Computed values

[RPBE on rescaled r²SCAN geometries] molybdenum mononitride in Pnma, No. 62, O at an interstitial site, O on the N site with the host atom pushed off it, p(H2O) = p(H2) = 1 bar, assuming no compound formation (remark: not checked against measurements; the defect's cell may have distorted, which slightly raises its energy; the lowest interstitial has a host atom off its site, which may take a high barrier to reach; in the undisturbed crystal it would dissolve less, bind to vacancies much more strongly and perhaps move faster): common logarithm of the equilibrium O-to-host atom ratio in solid solution at 100 °C = -49.5, common logarithm of the equilibrium O-to-host atom ratio in solid solution at 400 °C = -28.3, common logarithm of the equilibrium O-to-host atom ratio in solid solution at 800 °C = -18.3